half-Heusler CoVSb, compare: mixture; BEEF-vdW; energy of formation ΔEf at the BEEF-vdW level: -0.106 eV atom⁻¹; formation energy uncertainty from the BEEF-vdW ensemble: 0.151 eV atom⁻¹; ensemble spread of the energy of decomposition into competing phases: 42 meV/atom; ensemble fraction with E < E(competing-phase mixture): 5 %
211 MAX phase AlTa2C, compare: mixture; BEEF-vdW; energy of formation ΔEf at the BEEF-vdW level: -0.519 eV atom⁻¹; formation energy uncertainty from the BEEF-vdW ensemble: 0.109 eV atom⁻¹; ensemble spread of the energy of decomposition into competing phases: 9 meV/atom; ensemble fraction with E < E(competing-phase mixture): 62 %
GaZr3O in #63, compare: mixture; BEEF-vdW; energy of formation ΔEf at the BEEF-vdW level: -1.348 eV atom⁻¹; formation energy uncertainty from the BEEF-vdW ensemble: 0.078 eV atom⁻¹; ensemble spread of the energy of decomposition into competing phases: 5 meV/atom; ensemble fraction with E < E(competing-phase mixture): 55 %
BiPt2Sc5 in #140, compare: mixture; BEEF-vdW; energy of formation ΔEf at the BEEF-vdW level: -0.827 eV atom⁻¹; formation energy uncertainty from the BEEF-vdW ensemble: 0.155 eV atom⁻¹; ensemble spread of the energy of decomposition into competing phases: 36 meV/atom; ensemble fraction with E < E(competing-phase mixture): 18 %
NiZrSb in #62, compare: mixture; BEEF-vdW; energy of formation ΔEf at the BEEF-vdW level: -0.600 eV atom⁻¹; formation energy uncertainty from the BEEF-vdW ensemble: 0.169 eV atom⁻¹; ensemble spread of the energy of decomposition into competing phases: 94 meV/atom; ensemble fraction with E < E(competing-phase mixture): 45 %
MoTa8 in #139, compare: mixture; BEEF-vdW; energy of formation ΔEf at the BEEF-vdW level: -0.039 eV atom⁻¹; formation energy uncertainty from the BEEF-vdW ensemble: 0.007 eV atom⁻¹; ensemble spread of the energy of decomposition into competing phases: 17 meV/atom; ensemble fraction with E < E(competing-phase mixture): 26 %
HfB2O5 in #14, compare: mixture; BEEF-vdW; energy of formation ΔEf at the BEEF-vdW level: -2.769 eV atom⁻¹; formation energy uncertainty from the BEEF-vdW ensemble: 0.254 eV atom⁻¹; ensemble spread of the energy of decomposition into competing phases: 37 meV/atom; ensemble fraction with E < E(competing-phase mixture): 31 %